amorphous Al₂O₃ film on amorphous In₃GaZn₂O₈, O atom (bonded to 2 Al at 1.71 to 1.75 Å and 1 In at 2.16 Å; 2.9 Å from the defect's centre; 0.9 Å into the amorphous In3GaZn2O8 from the interface) at an O vacancy (charge +2; 1.2 Å into the amorphous Al2O3 from the interface) in a stack | r²SCAN ΔSCF on HSE06 geometries (remark: atoms' shifts narrowly missed their lab check; one small model of the interface; includes a wider rearrangement of the stack) | ΔBE (O 1s, same atom, with defect minus without) 0.68 eV